First-principles data

[hybrid DFT (HSE06)] Zr₆MnSn₂ (space group P6̄2m), at a pressure of 6 GPa: calculated band gap = 0.00 eV
[DFT (LDA)] ordered CdGe₀.₅Si₀.₅N₂ (space group I4̄2m), in the Zn₂GeSiN₄ lattice (remark: doubtful): mh* (harmonic average over directions) = 1.820 m_e